Simulation summary

the reaction Al(MeCp)I2* → AlI2* + (MeCp)* on Al-terminated D023-ZrAl3(110) by rev-vdW-DF2 (remark: this method missed its lab check) -> activation energy from the adsorbed reactant 0.17 eV, transition-state energy relative to the gas-phase reactant -2.33 eV
reaction MoCp(NO)* → Mo(Cp)* + NO* on Mo(111) by rev-vdW-DF2 (remark: this method missed its lab check; only an estimate, as no saddle converged) -> activation energy from the adsorbed reactant 0.23 eV
splitting of surface-bound RhO into adsorbed rhodium and oxygen atoms on Rh(100) by rev-vdW-DF2 (remark: this method missed its lab check) -> activation energy from the adsorbed reactant 0.25 eV
reaction Ir(CH2CHCHCH2)(Cp)* → Ir(cyclo[CCHCHCHCH])(CH2CHCHCH2)* + H* on Ir(211) precovered with 7.7 O per nm², slab cell with a surface area of 1.82 nm² by optB88-vdW//rev-vdW-DF2 (remark: the same calculation in rev-vdW-DF2 missed its lab check on clean surfaces' barriers) -> activation energy from the adsorbed reactant 1.34 eV, transition-state energy relative to the gas-phase reactant -1.03 eV, E_TS(covered) − E_TS(clean), both relative to the gas phase 2.92 eV